Calculated properties

| Crystal | Space group | System | Method | Remark | Result |
|---|---|---|---|---|---|
| MgO | Fm3̄m | complex of sodium substituting for magnesium and a magnesium vacancy defect, charge +1, spin 2, about C2v symmetry, nucleus: O with 6 Mg at 2.07 to 2.14 Å, 5.01 Å from the atom with the most spin, mean of 4 alike | r2SCAN on HSE06 geometries | - | ¹⁷O quadrupolar coupling constant CQ -0.72 MHz; atomic spin population (Voronoi partitioning) 0.039 electrons |
| bare Ru(0001) | - | band of the umbrella of CH3 bonded to O (one mode per cell) at the reacting site before the step OMe* → H2C=O* + H* (earlier: OMe is adsorbed alone), 1.0 nm² cell | rev-vdW-DF2 | not checked against measurements | integrated IR absorption intensity per cell, polarised along the surface normal 0.6 km/mol |
| conversion of aqueous [Au(C₂H₅NO₂)(OH)(H₂O)₂]²⁺ to [Au(C₂H₄NO₂)₂]⁺ with uptake of one C₂H₄NO₂⁻ and loss of 3 H₂O | - | ligand, in any protonation state: glycinate | PBE0-D3(BJ)/SMD//B3LYP-D4 with 12 explicit outer waters | the same calculation in ωB97M-V/SMD missed its lab check; the method's mean absolute error on like measurements is 3.3 log units; a structure keeps a stray imaginary mode | log K for binding at 25 °C 17.5 |
| amorphous Ga-Zn oxide (Ga:Zn = 1:1) | - | Ga atom (neighbours O at 1.83, 1.85, 1.86 and 1.98 Å; nearest metal Zn at 3.01 Å; 3.7 Å from the defect) at interstitial H (charge +1; as a hydroxyl; nearest metals Ga at 2.4 Å, Zn at 2.4 Å, Ga at 3.0 Å, Zn at 3.1 Å and Zn at 3.5 Å) | HSE06 ΔSCF on r2SCAN geometries | not checked against measurements; a learned potential made the glass; without the cell's charged background, about 0.2 eV higher per unit of positive charge | Ga 2p chemical shift in binding energy, referenced to the average of all Ga sites in the defect-free film 0.29 eV |
| lithium-doped HfO₂, monoclinic P21/c polymorph, 6.25% cation-site substitution, 4.69% of O sites vacant as compensation | - | stress-free, one quasi-random Hf30Li2O61 cell | r2SCAN+rVV10 | - | lattice angle β 99.3 degrees; volume per cation site 34.21 Å³ |
| hexafluoroacetylacetone (enol) adsorbed on Ge(100)-(2×1), with one OH and one H on each dimer, and every OH on the same side of the row | - | coverage 0.78 per nm², reacted: C5H3O3F6 (with OH from the surface, on Ge) | rev-vdW-DF2//r2SCAN+rVV10 | not checked against measurements; other products may be lower | reactive adsorption energy relative to the gas-phase molecule (negative = exothermic) -0.73 eV |
| gas-phase reaction of Cu(dmap)2 with atomic hydrogen to give Cu(CH₃N(CH₃)CH₂CH(CH₂)O)(dmap) and H₂ | - | dmap: 1-dimethylamino-2-propoxide | ωB97X-D3(BJ) | a species has a lower, rearranged form | Cu Hirshfeld charge (first product) 0.57 e |
| 3C-SiC | F-43m | Mo on Si's site, 3C polytype, charge 0, spin 1, about Td symmetry, nucleus: Si with 4 C at 1.88 to 1.89 Å, 6.17 Å from the atom with the most spin, mean of 12 alike | HSE06 hybrid DFT | - | atomic spin population (Voronoi partitioning) 0.001 electrons |
| wurtzite AlN | P6₃mc | complex of sulfur substituting for nitrogen and zirconium substituting for aluminum, charge 0, spin 1, about C3v symmetry, nucleus: Al with 4 N at 1.83 to 1.91 Å, 3.2 Å from the atom with the most spin, mean of 6 alike | HSE06 hybrid DFT | the sign means little, as η is near 1 | ²⁷Al nuclear quadrupole coupling constant (NQCC) -3.84 MHz; EFG asymmetry parameter η 0.95 |
| α-cristobalite SiO₂(101) with OSiMe3 and OH coverages of 2.4 and 2.4 nm⁻² | - | C atom (in a molecule with no bond to the surface; bonded to 2 H, N and C) of intact adsorbed BuNH2, coverage 0.61 per nm² | r2SCAN ΔSCF on r2SCAN+rVV10 geometries | not checked against measurements; one of several forms of this termination | core-level C 1s binding-energy shift (relative to C bonded to 2 H, N and C in gaseous BuNH2) -0.74 eV; initial-state part of the C 1s shift (relative to C bonded to 2 H, N and C in gaseous BuNH2) 0.25 eV; final-state (screening) part of the C 1s shift (relative to C bonded to 2 H, N and C in gaseous BuNH2) -0.99 eV |
| 2H-WSe₂ (P63/mmc) substitutionally doped with molybdenum to 6.7×10²⁰ cm⁻³ (4.17% of the tungsten sites) | - | bulk layered crystal, periodic array of neutral dopants, at the undoped r2SCAN+rVV10 lattice, no spin-orbit coupling | LAK on r2SCAN+rVV10 geometries | not checked against measurements | VBM shift upon doping, with host-core alignment -0.006 eV; spectral weight retained by the valence band edge 100 %; Mo share of the VB edge 4.2 %; conduction-band shift ΔEc relative to the undoped crystal, aligned at the host cores -0.012 eV; CBM spectral weight 99 %; CBM weight on Mo 8.4 % |
| AlAs | F4̄3m | under a constant hydrostatic tension of 2 GPa, in tension along [100], other stresses relaxed, stress and strain counted from the hydrostatic state | DFT (PBEsol) | - | σ_true at 15% tensile strain 12.5 GPa; σ_true at 17.5% tensile strain 14.5 GPa; σ_true at 20% tensile strain 16.3 GPa; σ_true at 22.5% tensile strain 17.9 GPa; σ_true at 25% tensile strain 19.2 GPa; σ_true at 27.5% tensile strain 20.1 GPa |
| In-Zn-O in the amorphous phase (In:Zn at. ratio 1:1) | - | In atom (bonded to 5 O at 2.06 to 2.17 Å), defect-free, quenched sample 5 | r2SCAN with semicore states | such values missed their lab check, which had only other elements; a learned potential made the glass | indium-115 quadrupolar coupling C_Q -81 MHz |
| Ga-Zn-O in the amorphous phase (Ga:Zn at. ratio 1:2) | - | O atom (neighbours Ga at 1.81 Å (which has 4 O), Zn at 1.91 Å (4 O), Zn at 1.93 Å (4 O); 3.76 Å from the defect) at an O vacancy (charge 0; the missing O was bonded to 2 Ga and 1 Zn; nearest metals Ga at 1.6 Å, Ga at 1.6 Å, Zn at 2.9 Å, Zn at 3.4 Å and Zn at 3.4 Å), 1 eV broadening, energy scale calibrated to ZnO's measured peak | r2SCAN with half a core hole | not checked against measurements; a learned potential made the glass; includes a lasting rearrangement of the glass | X-ray absorption cross-section σ at O K-edge peak 1 of 2 1.45 Mb; peak absorption cross section at the oxygen K edge (2nd peak out of 2) 0.49 Mb |
| organosilicate glass (SiCOH) with CH2 as a quarter of its bridges (modelled as Si32C16O48H32) | - | one HF molecule, at one cell's bottleneck, in a ring of 11 Si, 5 C and 6 O atoms, centred 1.52 Å from the nearest atom of the undisturbed glass, closest contact F to H 2.17 Å, at the transition state | r2SCAN+rVV10 | the glass is a bond-switching model | maximum guest harmonic frequency in the frozen-host approximation 3910 cm-1; ω_harm of the guest (2nd highest mode, fixed host) 500 cm-1; 3rd highest harmonic frequency of the guest (host atoms fixed) 180 cm-1; ω_harm of the guest (4th highest mode, fixed host) 110 cm-1; ω_harm of the guest (5th highest mode, fixed host) 70 cm-1 |
| amorphous mixed oxide of indium, gallium and zinc in the atomic proportions 2:1:3 | - | O atom (bonded to 2 In and 1 Zn; 3.45 Å from the defect) at interstitial H (charge +1; as a hydroxyl; nearest metals In at 2.6 Å, Ga at 2.6 Å, In at 2.7 Å, In at 3.1 Å and In at 3.2 Å) | LAK on r2SCAN geometries | such values missed their lab check; a learned potential made the glass; includes a lasting rearrangement of the glass | electric quadrupole coupling constant C_Q of the O-17 nucleus 5.22 MHz |
| Nb | Im3̄m | substitutional Ru on the Nb site at the 1/2⟨111⟩ screw dislocation, Burgers vector 1/2⟨111⟩, line along ⟨111⟩, one defect per 8.5 Å of line | DFT (PBEsol) | - | Ru nearest-neighbour distance in bulk 2.78 angstrom; q_Löwdin(Ru), bulk 0.14 e |
| ScAl | Pm-3m | Pt migration by the vacancy mechanism, on Sc's site, paired with a vacancy of Sc | r2SCAN meta-GGA | - | QTAIM (Bader) net atomic charge of Pt at the saddle point -2.75 e; magnetic moment of Pt at the transition state 0 μ_B; V_rel (saddle point) -10.4 Å³; shortest Pt–Sc separation in the transition-state geometry 2.62 angstrom; shortest Pt–Al separation in the transition-state geometry 2.74 angstrom |
| alpha-SnO | P4/nmm | complex of sodium substituting for tin and a hydrogen interstitial defect, charge 0, atom: Sn with 3 O at 2.11 to 2.20 Å, 3.7 Å from the defect | r2SCAN meta-GGA | - | ground-state partial charge on tin from Bader analysis 1.27 e; Sn Bader charge variation ΔQ with respect to the perfect lattice -0.05 e |
| β-Si₃N₄(101̄0) surface terminated with 4.5 NH₂ and 4.5 NH per nm² | - | band of the wag of NH2 bonded to Hf and Si (mixed with the symmetric N-C stretch of CH3 bonded to N; one mode per cell) at the reacting site after the step N-H* + Hf(NMe2)4 → N-Hf(NMe2)3* + HNMe2, 1.3 nm² cell | rev-vdW-DF2 | such values missed their lab check in r2SCAN+rVV10; the product may have lower forms | ν̃_harm 962 cm-1 |
| an O vacancy near the interface of amorphous La2O3 on amorphous SiO2 | - | 0.3 Å into the amorphous SiO2 from interface 1 | r2SCAN meta-GGA | one site in one model; shallow levels aren't counted | equilibrium trap charge state with EF at Ev of a-La₂O₃ 2 e; q(EF = E_CBM), a-La₂O₃ 0.00 e |
| bare (111)-oriented platinum surface | - | ordered monolayer of the thiol C7H8S (R-SH → RS* + ½ H2, R = benzyl), 5 molecules per nm², 2 per cell | BEEF-vdW on rev-vdW-DF2 geometries | not checked against measurements | energy change per molecule on reaction of the gas with the uncoated surface (negative if energy is released) -1.20 eV; work function of the bare surface 5.92 eV |
| reaction Hf(HN(CH3)2)(N(CH3)2)2CpN* → Hf(N(CH3)2)2CpN* + HN(CH3)2* on Hf/N-terminated HfN(100) | - | - | RPBE//rev-vdW-DF2 | this method puts whole depositions too far uphill | energy of reaction with all species adsorbed separately -0.46 eV |
| amorphous mixed oxide of indium, gallium and zinc in the atomic proportions 10:1:1 | - | In atom (bonded to 6 O; 3.49 Å from the defect) at interstitial H (charge -1; as a hydroxyl; nearest metals In at 2.6 Å, In at 2.6 Å, In at 2.8 Å, In at 2.9 Å and Zn at 2.9 Å) | r2SCAN meta-GGA | not checked against measurements; a learned potential made the glass; metals trap two of the electrons, and in HSE06 such forms are almost never as stable as charge +1; includes a lasting rearrangement of the glass; without the cell's charged background, about 0.2 eV higher per unit of positive charge; with the core hole its sign may differ | initial-state chemical shift of the In 1s binding energy from its mean in the defect-free film 0.06 eV; initial-state In 1s core-level binding energy shift relative to the same atom in the defect-free structure -0.14 eV |
| the gas-phase oxidative addition RhH(CO)3 + SiHCl3 → RhH2(SiCl3)(CO)3 | - | - | ωB97X-D3(BJ) | - | entropy of activation at 298 K and 1 bar (singlet pathway, from separated reactants) -175.6 J/(mol K); ΔE_ZPE (singlet TS minus separated reactants) 2.6 kJ/mol |
| bare (110)-oriented tantalum surface | - | O atom (bonded to 3 Ta of the surface) of adsorbed atomic O, coverage 0.81 per nm² | RPBE ΔSCF on r2SCAN+rVV10 geometries | - | O 1s BE (vs. EF, one-point calibration to experiment) 530.63 eV |
| MFM capacitor at 0 V (ferroelectric: Pca21 Hf₀.₅Zr₀.₅O₂ (001), both electrodes: Si-terminated CoSi₂ (001)) | - | 8 cation planes thick, ordered alloy, fluorite-type CoSi2 strained to fit the film, abrupt single-domain model, polarization counted from cubic fluorite, with 1/2 N added for each outermost cation at its top interface | RPBE on r2SCAN+rVV10 geometries | not checked against measurements; the electrode is strained by up to 5.1%; such voltages were far off in lab checks, mostly with the wrong sign | built-in bias from the top-minus-bottom electron barrier difference at zero electric displacement -0.37 V |
| alpha-Al₂O₃ | - | complex of calcium substituting for aluminum and zirconium substituting for aluminum, charge +1, spin 1/2, about C1 symmetry, nucleus: O with 4 Al at 1.87 to 2.19 Å and 1 O at 2.12 Å, with the most spin | HSE06 hybrid DFT | - | ¹⁷O HFC principal value Aii (lowest in magnitude) 21.3 MHz; ¹⁷O A-tensor eigenvalue of intermediate magnitude 21.5 MHz; ¹⁷O A-tensor eigenvalue of largest magnitude -221 MHz; core-polarisation term of the isotropic ¹⁷O HFCC 68.1 MHz |
| the gas-phase silylation MoI4 + SiH2Cl2 → Mo(SiHCl2)I3 + HI | - | - | ωB97X-D3(BJ) (ωB97X-V for some structures) | - | ΔS‡(298 K, 1 bar) from separated reactants on the triplet surface -157.0 J/(mol K); vibrational zero-point energy of the triplet transition state relative to that of the isolated reactants -7.4 kJ/mol |
| SiF₃(ads) → SiF₂(ads) + F(ads) on the Ir(100) surface | - | - | RPBE//rev-vdW-DF2 | - | transition-state energy relative to the adsorbed reactant 1.36 eV |
| wurtzite GaN | - | technetium substituting for gallium, charge +2, spin 1, about C3v symmetry, nucleus: N with 1 Tc at 1.90 Å and 3 Ga at 2.02 to 2.04 Å, 1.9 Å from the atom with the most spin, mean of 3 alike | HSE06 hybrid DFT | - | principal component of A(¹⁴N) with the smallest absolute value -0.29 MHz; principal component of A(¹⁴N) with the second-largest magnitude 0.66 MHz; A(¹⁴N) principal value (largest in magnitude) -4.29 MHz; core spin-polarisation contribution to the ¹⁴N Fermi contact term -1.31 MHz |
| ligand-exchange pathway from SiHCl₃ + SiH₄ to SiH₂Cl₂ + SiH₃Cl in the gas phase | - | - | PW6B95-D3(BJ)//ωB97X-D3(BJ) | not checked against measurements | singlet TS enthalpy relative to isolated reactants (T = 298 K) 177.2 kJ/mol |